{"formula": "a-SiO2 with 4.1 Si-CH3 groups/nm²", "case": "etch step (*O)2Si(CH3)2 + HF(g) + HF(g) → (*O)SiF(CH3)2 + *OH + HF(g) (HF breaking the Si-O back bond, with a second HF as the proton's relay), attack on the 1.65 Å bond of the Si with pre-reaction bonds to O (1.64, 1.65 Å) and C (1.84, 1.85 Å), in a cell of 1.45 nm²", "xc": "r2SCAN+rVV10", "remark": "not checked against measurements; one patch of a glass that a learned potential made; one site of one small amorphous model", "pre-reaction coadsorption energy of the two molecules (negative values indicate binding) [eV]": -0.96, "energy of the separated products relative to the separated reactants for the best site found [eV]": -1.26}